Simulation summary

Q: What does HSE06 give for Au on Si's site next to Ge on Si's site in diamond cubic Si [Fd-3m] (charge +1, spin 1, about Cs symmetry, nucleus: Si with 4 Si at 2.35 to 2.36 Å, 5.95 Å from the atom with the most spin, mean of 2 alike) (remark: the ground state is unsure; the isotropic part lacks core polarization)?
A: The Fermi-contact hyperfine coupling a for silicon-29 is -9.21 MHz and the ²⁹Si anisotropic hyperfine parameter b (with A∥ = a + 2b) is -2.42 MHz.

Q: What does HSE06 give for Nb on Si's site in beta-Si3N4 [P63/m] (charge -1, spin 1, about Cs symmetry, nucleus: Si with 4 N at 1.67 to 1.78 Å, 2.84 Å from the atom with the most spin) (remark: the isotropic part lacks core polarization)?
A: The Fermi-contact hyperfine coupling a for silicon-29 is -17.4 MHz and the ²⁹Si anisotropic hyperfine parameter b (with A∥ = a + 2b) is -0.42 MHz.

Q: What does HSE06 give for the point defect Mo_Si in 3C-SiC [F-43m] (3C polytype, charge 0, spin 1, about Td symmetry, nucleus: Si with 4 C at 1.89 Å, 4.36 Å from the atom with the most spin, mean of 6 alike) (remark: the isotropic part lacks core polarization)?
A: The Fermi-contact hyperfine coupling a for silicon-29 is -0.83 MHz and the ²⁹Si anisotropic hyperfine parameter b (with A∥ = a + 2b) is -0.19 MHz.

Task: estimate the HSE06 result for Al_Si-Ti_Hf in zircon-type HfSiO4 (charge +2, spin 3/2, about C1 symmetry, nucleus: Si with 4 O at 1.60 to 1.66 Å, 3.52 Å from the atom with the most spin) (remark: the isotropic part lacks core polarization).
Answer: Fermi-contact hyperfine coupling a for silicon-29 12.3 MHz and ²⁹Si anisotropic hyperfine parameter b (with A∥ = a + 2b) -0.25 MHz

Q: What does PBEsol on HSE06 geometries give for Al_Si-Y_Zr in ZrSiO4 [I41/amd] (charge -1, spin 1/2, about Cs symmetry, nucleus: Si with 4 O at 1.62 to 1.63 Å, 3.51 Å from the atom with the most spin, mean of 2 alike) (remark: the isotropic part lacks core polarization)?
A: The Fermi-contact hyperfine coupling a for silicon-29 is 1.95 MHz and the ²⁹Si anisotropic hyperfine parameter b (with A∥ = a + 2b) is -0.20 MHz.

Task: estimate the HSE06 result for C on Si's site next to interstitial K in α-quartz SiO2 [P3221] (charge 0, spin 1/2, about C1 symmetry, nucleus: Si with 4 O at 1.59 to 1.64 Å, 2.74 Å from the atom with the most spin) (remark: the isotropic part lacks core polarization).
Answer: Fermi-contact hyperfine coupling a for silicon-29 -10.8 MHz and ²⁹Si anisotropic hyperfine parameter b (with A∥ = a + 2b) -1.67 MHz

Q: What does PBEsol on HSE06 geometries give for Sc_Hf-Si_Hf in HfZrO4 [Pc] (polar orthorhombic phase, Hf and Zr in alternate (001) planes, charge 0, spin 1/2, about C1 symmetry, nucleus: Si with 6 O at 1.76 to 1.88 Å, part of the defect, 1.76 Å from the atom with the most spin) (remark: a lower, rearranged state exists; the isotropic part lacks core polarization)?
A: The Fermi-contact hyperfine coupling a for silicon-29 is 27.9 MHz and the ²⁹Si anisotropic hyperfine parameter b (with A∥ = a + 2b) is -0.61 MHz.

Q: What does r²SCAN on HSE06 geometries give for the point defect Zn_Si in zincblende SiGe [F-43m] (an ordered alloy, charge 0, spin 1, about C3v symmetry, nucleus: Si with 4 Ge at 2.39 to 2.41 Å, 4.68 Å from the atom with the most spin, mean of 3 alike) (remark: probably depends on the cell's size; the isotropic part lacks core polarization)?
A: The Fermi-contact hyperfine coupling a for silicon-29 is -2.73 MHz and the ²⁹Si anisotropic hyperfine parameter b (with A∥ = a + 2b) is -1.06 MHz.